Calculated properties

DFT-r2SCAN run on (120)-oriented TaCo₅ surface (Pmmn) finished: electron work function = 4.63 eV
r2SCAN+rVV10 run on C₄S₆ (P2₁/c) finished: ΔHf = 0.32 eV per atom
r2SCANh run on alpha-strontium aluminate, neutral vacancy on the oxygen sublattice, O-rich regime finished: formation energy E_f = 6.54 eV
a calculation of effective masses (r2SCAN on HSE06's structure, without spin-orbit coupling) run on Pb₂ZrO₄ (P4₂/mbc) finished: splitting between the spin-up and spin-down conduction band minima = 0.00 eV, vertical energy gap from the conduction band edge to the next band up = 0.62 eV, minimum splitting between the top two valence bands near the VBM = 0.00 eV, lowest hole effective mass in any crystal direction = 1.43 m_0, effective hole mass mh* along the direction of largest mass = 1.45 m_0, magnitude of the exchange splitting of the valence band edge = 0.00 eV